Task: estimate the r2SCAN with HSE06 band edges result for N on O's site in ZnZrNb2O8 (P2) (site 2e at 0.28 0.8 0.81) (remark: further charges may be stable).
Answer: number of unpaired spins in charge state +3 2, number of unpaired spins in charge state +1 0.00, number of unpaired spins in charge state 0 1 and number of unpaired spins in charge state -1 0.00

Q: What does r2SCAN with HSE06 band edges give for the point defect S_Hg in HgS3Zn2 (Fdd2) (remark: further charges may be stable)?
A: The number of unpaired spins in charge state +2 is 0.00, the number of unpaired spins in charge state +1 is 1, the number of unpaired spins in charge state 0 is 0.00 and the number of unpaired spins in charge state -2 is 0.00.

Q: What does r2SCAN with HSE06 band edges give for the point defect Cl_O in monoclinic O2Zr (P2_1/c) (Wyckoff 4e, x = 0.43, y = 0.17, z = 0.66) (remark: further charges may be stable)?
A: The number of unpaired spins in charge state +1 is 0.00 and the number of unpaired spins in charge state 0 is 1.

Q: What does r2SCAN with HSE06 band edges give for the point defect v_P in CaIn2P2 (P6_3/mmc)?
A: The number of unpaired spins in charge state +1 is 0.00, the number of unpaired spins in charge state 0 is 1, the number of unpaired spins in charge state -1 is 0.00, the number of unpaired spins in charge state -2 is 1 and the number of unpaired spins in charge state -3 is 0.00.

Task: estimate the r2SCAN with HSE06 band edges result for Ga on Ge's site in TlAlGeS3 (P21/m).
Answer: number of unpaired spins in charge state 0 1 and number of unpaired spins in charge state -1 0.00

Q: What does r2SCAN with HSE06 band edges give for the point defect K_Ba in Ba3O9Te2 (P6_3/mmc) (Wyckoff position 4f (1/3, 2/3, 0.56)) (remark: further charges may be stable)?
A: The number of unpaired spins in charge state 0 is 1 and the number of unpaired spins in charge state -1 is 0.00.

Q: What does r2SCAN with HSE06 band edges give for Mg on Al's site in YAlO3 (Pnma) (remark: further charges may be stable)?
A: The number of unpaired spins in charge state 0 is 1 and the number of unpaired spins in charge state -1 is 0.00.

Task: estimate the r2SCAN with HSE06 band edges result for the point defect v_Ge in GeO16Sn7 (Immm).
Answer: number of unpaired spins in charge state -4 0.00

Task: estimate the r2SCAN+rVV10 with HSE06 band edges result for Mn on Bi's site in Bi4Se3S3 (Pmc21) (site 2b at 0.5 0.42 0.97).
Answer: number of unpaired spins in charge state +3 3

Task: estimate the r2SCAN with HSE06 band edges result for the point defect Al_Zn in cation-ordered wurtzite N4WZn3 (Wyckoff site 4b, x = 0.25, y = 0.33, z = 0.5) (remark: further charges may be stable).
Answer: number of unpaired spins in charge state +1 0.00 and number of unpaired spins in charge state 0 1

Task: estimate the r2SCAN with HSE06 band edges result for the point defect Fe_Cu in Al3As2CuSe2 (P-4m2).
Answer: number of unpaired spins in charge state +1 4 and number of unpaired spins in charge state 0 3

Q: What does r2SCAN with HSE06 band edges give for the point defect In_i in GaIn3O6 (Ia-3)?
A: The number of unpaired spins in charge state +3 is 0.00 and the number of unpaired spins in charge state +2 is 1.

Q: What does r2SCAN with HSE06 band edges give for interstitial H in Ba3Nb2O2(PO4)4 (P-1)?
A: The number of unpaired spins in charge state +1 is 0.00, the number of unpaired spins in charge state 0 is 1 and the number of unpaired spins in charge state -1 is 0.00.

Task: estimate the r2SCAN with HSE06 band edges result for the point defect Ga_Ag in α-AgGaO2 (R-3m) (remark: further charges may be stable).
Answer: number of unpaired spins in charge state +2 0.00, number of unpaired spins in charge state +1 1 and number of unpaired spins in charge state 0 0.00

Task: estimate the r2SCAN with HSE06 band edges result for the point defect N_O in Bi2O2S3Sr2 (C2/m).
Answer: number of unpaired spins in charge state +3 0.00, number of unpaired spins in charge state 0 1 and number of unpaired spins in charge state -1 0.00

Task: estimate the r2SCAN with HSE06 band edges result for the point defect Zr_Sc in InO3Sc (R-3) (remark: further charges may be stable).
Answer: number of unpaired spins in charge state +1 0.00 and number of unpaired spins in charge state 0 1